Within r2SCAN meta-GGA, the (12-32) surface of OsSi7 (space group R-3) is found to have an E$_{vac}$ − E$_{F}$ of 4.7 eV. Within r2SCAN meta-GGA, the (20-1) surface of MnFeSi2 (space group P21) is found to have an E$_{vac}$ − E$_{F}$ of 4.9 eV. Within r2SCAN meta-GGA, the (10$\bar{1}$1) facet of Zn$_{2}$Mo (space group P6$_{3}$/mmc, hexagonal) is found to have an E$_{vac}$ − E$_{F}$ of 4.4 eV. The (10$\bar{1}$2) facet of AlB2-type zirconium diboride was studied in r2SCAN meta-GGA, where its E$_{vac}$ − E$_{F}$ equals 3.9 eV. Measurements on ZrB2 (P6/mmm) find a work function of 3.74 eV (298 K). Within r2SCAN meta-GGA, the (01$\bar{1}$2) facet of Ti$_{2}$HfC$_{3}$ (space group P$\bar{3}$m1, trigonal) is found to have an E$_{vac}$ − E$_{F}$ of 4.4 eV. Within r2SCAN meta-GGA, the (10$\bar{1}$) facet of LaAsO (space group P2$_{1}$/m, monoclinic) is found to have an E$_{vac}$ − E$_{F}$ of 2.3 eV. Within r2SCAN meta-GGA, the (110) surface of CaCuNiO4 (space group Pnma) is found to have an E$_{vac}$ − E$_{F}$ of 4.9 eV. Within DFT (PBEsol), the (001) facet of Co$_{2}$YSi$_{2}$ (space group I4/mmm, tetragonal) (no spin) is found to have an E$_{vac}$ − E$_{F}$ of 2.8 eV. Within r2SCAN meta-GGA, the (411) facet of ReMo$_{4}$Si$_{3}$ (space group I4/mcm, tetragonal) is found to have an E$_{vac}$ − E$_{F}$ of 4.5 eV. The (11$\bar{2}$1) facet of PdMg$_{2}$ (space group P6$_{2}$22, hexagonal) was studied in r2SCAN meta-GGA, where its E$_{vac}$ − E$_{F}$ equals 3.9 eV. Within DFT (PBEsol), the (101) surface of Ni2InP (space group Pmmn) (no spin) is found to have an E$_{vac}$ − E$_{F}$ of 4.5 eV. The (331) facet of W$_{3}$Ta (space group Fm$\bar{3}$m, cubic) was studied in r2SCAN meta-GGA, where its E$_{vac}$ − E$_{F}$ equals 4.4 eV.